[GGA-PBE] Al2 Bi1 O6 Ti1 (R3) (remark: doubtful: it includes the strain energy of another functional's geometry): ΔEf = -2.36 eV per atom